DFT results

Calculations on an InAl$_{2}$P$_{2}$Sb(100) slab (#44) (12.3 Å film) with PET-OMat-S (machine-learned potential) yield a surface energy of 0.52 J/m^2.